Computed values

Q: What does r2SCAN+rVV10 give for a Cd_Pd center in FeSi-type AlPd (1-in-32 replacement)?
A: The density of states within about 0.4 eV of the Fermi level is 0.188 states/eV per atom.

Q: What does HSE06 give for a (100)-oriented CuGdO3 surface in Pnma, No. 62 (6.2 Å thick film)?
A: The electron affinity is 5.14 eV.

Q: What does SCAN+rVV10 give for a (100)-oriented MoGaO4F surface in P4/nmm, No. 129 (13.6 Å thick film)?
A: The ionization energy is 8.44 eV.

Q: What does MS0 give for a Pb_Bi center (6-fold site) in pilsenite (Bi4Te3) (1-in-16 replacement) (remark: doubtful: it includes the strain energy of another functional's geometry)?
A: The substitution energy is -0.31 eV.

Q: What does r2SCAN+SOC give for a V_Pd[0] center (site 3 of 3) in In2CuPd5 in Pbam, No. 55 (relative to the pure elements, supercell of 32 atoms) (remark: doubtful: it includes the strain energy of another functional's geometry)?
A: The formation energy is 1.37 eV.

Task: estimate the r2SCAN+D3(BJ) result for a Kr_i[0] center in ordered SnS1.5Se0.5 in P3m1, No. 156 (relative to the pure elements, supercell of 24 atoms).
Answer: formation energy 2.84 eV

Q: What does MACE-MPA-0 (machine-learned potential) give for a Zn_Ga center (7-fold site) in Ga7Cu2Y3 in C2/m, No. 12 (1-in-21 replacement)?
A: The substitution energy is 0.14 eV.

Q: What does HSE03 give for a (010)-oriented ordered Sc0.75Al0.25N surface in Pmmn, No. 59 (11.1 Å thick film)?
A: The ionization energy is 4.18 eV.

Q: What does HSE06 give for a (11-20)-oriented Ga2Zn2Ca2Ba surface in R-3m, No. 166 (6.8 Å thick film)?
A: The density of states within about 0.2 eV of the Fermi level is 0.663 states/eV per atom.

Q: What does HSE06 give for a slab model of the (110) surface of PbSbO2I (~11 Å thick, indexed on the ordered crystal's axes, outermost I replaced by Cl)?
A: The theoretical smallest direct gap is 3.389 eV.

Q: What does r2SCAN give for CdNaSbS3 in C2/c, No. 15?
A: The volume is 23.6 Å³ per atom.

Task: estimate the r2SCAN result for a Cd_Au center in Ga2ZnAu2 in P6_3/mmc, No. 194 (1-in-12 replacement).
Answer: lattice constant a 4.049 Å, lattice constant c 13.22 Å, mean distance from the doped site to its 8 nearest neighbours 2.771 Å and change in volume per atom 0.988 %

Q: What does r2SCAN give for a C_i[0] center in Al2W3NbN6 in P1, No. 1 (36 atoms/cell)?
A: The density of states within about 0.4 eV of the Fermi level is 0.265 states/eV per atom.

Task: estimate the r2SCAN result for InHgTlBrCl5 in P1, No. 1.
Answer: hole mass (harmonic mean over directions) 0.955 m_e, shear modulus (Hill average) 4.83 GPa, Young's modulus (Hill average) 13.26 GPa, energy of mixing from TlHgInCl6 and TlHgInBr6 in the P312 structure -1.559 meV/atom, Poisson's ratio (Hill average) 0.372 and longitudinal speed of sound in a polycrystal 2.279 km/s

Q: What does vdW-DF-cx give for a (11-20)-oriented SnInY surface in P3m1, No. 156 (6.9 Å thick film) (remark: doubtful: it includes the strain energy of another functional's geometry)?
A: The surface energy is 0.93 J/m².

Q: What does r2SCAN give for Al8Hf3Sc in Cm, No. 8?
A: The lattice constant a is 9.131 Å, the lattice constant b is 15.82 Å and the lattice constant c is 9.136 Å.